First-principles data

Q: What does DFT-HSE06 give for V_O defect in the interface region of a-SiO2 on a-InGaZnO4 (layer: amorphous SiO2, distance from interface 1: 3.2 Å, bonded atoms: 2 Si) (remark: one site in one model; shallow levels aren't counted; includes a wider rearrangement of the stack)?
A: The charge state stable throughout the band gap of amorphous InGaZnO4 is 2 e.